Q: What does PBEsol give for polar orthorhombic (Pca21) Hf0.5Zr0.5O2 with Ti on 12.5% of the cation sites ((111) film at 0% biaxial strain, one quasi-random Hf14Zr14Ti4O64 cell, uniform polarization reversal with the polar and spacer layers swapping roles) (remark: not checked against measurements)?
A: The energy of the switched state referenced to the as-built state, dopants staying on the same sites is 0.0 meV per formula unit and the Ps = ΔP/2 along the c axis is 53.6 μC/cm2.

Q: What does RPBE ΔSCF on r2SCAN+rVV10 geometries give for a surface W atom (bonded to 10 W, and to F of the adsorbate; level with the adsorbate-free surface's top heavy atom; one of 2 alike) beside reacted CF2 (split into CF (on W) and F (on W)) on adsorbate-free W (110) facet (coverage 0.88 per nm²) (remark: its lab check passed, but had no case like this; other products may be lower)?
A: The W 4f7/2 binding energy (referenced to the Fermi level, calibrated to one measured line) is 31.37 eV and the W 4f7/2 binding energy shift relative to the substrate peak is -0.02 eV.

Q: What does optB88-vdW//rev-vdW-DF2 give for the reaction AlH2(Cp)* → AlH2* + (Cp)* on Al-terminated NiAl(100) (remark: the same calculation in rev-vdW-DF2 missed its lab check; the barrier may be far too high, as the top wasn't joined to the reactant; no saddle, as the path falls straight to the products)?
A: The apparent activation energy along the proposed path, relative to the reactant in the gas phase is -2.97 eV.

Task: estimate the ωB97M-V//r2SCAN+rVV10 result for the reaction Zn(C2H5)2(g) → ZnC2H5* + C2H5* (dissociative adsorption; ZnC2H5 goes to the Sb atom and C2H5 to the Al atom) at two bonded surface atoms (bare Al and bare Sb) on clean AlSb(110) (1.61 nm² cell) (remark: not checked against measurements).
Answer: energy of adsorption before reaction, with negative values for bound states -1.29 eV and energy change on going from the separated reactants to the product -1.77 eV

Q: What does rev-vdW-DF2 with HSE06 band edges give for Si on Ti's site in rhombohedral BaTiO3 (R3m) (with the pure elements as reservoirs) (remark: not checked against measurements)?
A: The formation energy ΔEf with the Fermi level at the center of the bandgap is 2.72 eV and the favored charge state for the Fermi level at the gap center is 0.00 e.

Task: estimate the r2SCAN on HSE06 geometries result for In on C's site in C (Fd-3m) (charge +1, spin 1, about C3v symmetry, nucleus: C with 4 C at 1.52 to 1.55 Å, 2.28 Å from the atom with the most spin, mean of 6 alike) (remark: in a test radical the isotropic part was over 25% off the all-electron value).
Answer: ¹³C Fermi contact term a 12.3 MHz and dipolar part of the ¹³C hyperfine interaction, (A∥ − A_iso)/2 2.80 MHz

Q: What does LDA give for tetragonal P42/nmc Hf0.5Zr0.5O2 with Ce substituting 12.5% of the cations (clamped to the polar phase's (001) plane at -2% biaxial strain, in its own lowest orientation, one quasi-random Hf14Zr14Ce4O64 cell) (remark: the same calculation in r2SCAN+rVV10 missed its lab check)?
A: The relative energy with respect to the ferroelectric Pca2_1 film is -6.6 meV per formula unit.

Task: estimate the G0W0@ωB97X-D3(BJ)//ωB97X-D3(BJ) result for gaseous SiH(NMe2)2 (name: bis(dimethylamido)hydridosilicon) (remark: not checked against measurements).
Answer: binding energy of occupied level 1 counted down from the HOMO, degenerate levels counted once 7.0 eV, binding energy of occupied level 2 counted down from the HOMO, degenerate levels counted once 8.5 eV, binding energy of occupied level 3 counted down from the HOMO, degenerate levels counted once 8.7 eV, binding energy of occupied level 4 counted down from the HOMO, degenerate levels counted once 9.0 eV, binding energy of occupied level 5 counted down from the HOMO, degenerate levels counted once 9.7 eV and binding energy of occupied level 6 counted down from the HOMO, degenerate levels counted once 12.0 eV

Task: estimate the harmonic transition-state theory on RPBE//rev-vdW-DF2 result for the reaction Ru(Me-amd)2(CO)2* → Ru(CH3NC(CH3)NCH2)(Me-amd)(CO)2* + H* on Ru(10-15) precovered with 5.9 O per nm² (1.69 nm² cell, Me-amd: N,N'-dimethylacetamidinate) (remark: the layer rearranges into a higher form than its reference, and a lower one may exist; the search may have missed a lower arrangement of the layer; may be too fast, as any rise to the separated fragments isn't counted).
Answer: log10 of the reactive sticking probability at 300 °C, assuming no blocking by the layer -24.3

Q: What does r2SCAN+rVV10 give for SiMe3Cl adsorbed on fluorinated monoclinic ZrO2(001), with 7.5 bridging F per nm² (coverage 0.93 per nm², reacted: split into SiC3H9 (on O) and Cl (on Zr), 1 Si-Cl bond opened) (remark: not checked against measurements; other products may be lower)?
A: The ΔE_ads, reactive, from the gas phase (exothermic < 0) is -1.36 eV.

Task: estimate the r2SCAN on PBEsol geometries result for Ar randomly substituted for Si in orthorhombic TiSi2 (Fddd, No. 70) (2.9 per 100 lattice sites, or 4% of the Si sites).
Answer: g(EF), electronic density of states per atom at the Fermi level 0.32 states/(eV atom)

Q: What does r2SCAN with HSE06 band edges give for Ce incorporated on the Si sublattice in zinc-blende GeSi (F-43m, No. 216) (remark: not converged with the cell's size; a charge may not be stable; not checked against measurements)?
A: The ZPL energy for hole capture by the -1 charge state is 0.57 eV.

Q: What does r²SCAN give for Ni at the coincidence interface of Mo(110) with TiN(001) (one solute atom per 0.84 nm², matched at 12:10 surface cells, rotated by 26.2°, TiN strained by -1.9% and -4.1%) (remark: not checked against measurements; an idealized interface, with no sites tried inside the TiN)?
A: The min E_seg vs. substitutional solute in bulk Mo (E_seg < 0: segregation favored) is -1.75 eV.

Q: What does HSE06 give for Ru incorporated on the Ga sublattice in hexagonal GaN (charge 0, spin 1/2, about Cs symmetry, nucleus: Ga with 4 N at 1.91 to 1.95 Å, 3.25 Å from the atom with the most spin, mean of 2 alike) (remark: the isotropic part lacks core polarization)?
A: The gallium-69 hyperfine parameter along the principal axis of weakest coupling is 18.3 MHz, the ⁶⁹Ga principal hyperfine coupling constant (second largest in magnitude) is 20.1 MHz and the largest-magnitude principal value of the ⁶⁹Ga hyperfine tensor is 27.9 MHz.

Q: What does LAK on r2SCAN geometries give for a Ga atom (bonded to 4 O at 1.81 to 1.87 Å) (the higher in coupling of 2 such) in a-In-Ga-O (cation ratio In:Ga = 1:5) (defect-free, quenched sample 6) (remark: such values missed their lab check; a learned potential made the glass)?
A: The ⁷¹Ga quadrupolar coupling constant C_Q is -14.5 MHz.

Task: estimate the r²SCAN result for Ag at the coincidence interface of Mo(110) with β-Si3N4(0001) (one solute atom per 1.05 nm², matched at 15:2 surface cells, rotated by 19.5°, Si3N4 strained by 3.6% and 1.5%) (remark: not checked against measurements; an idealized interface, with no sites tried inside the Si3N4).
Answer: min E_seg vs. substitutional solute in bulk Mo (E_seg < 0: segregation favored) -1.33 eV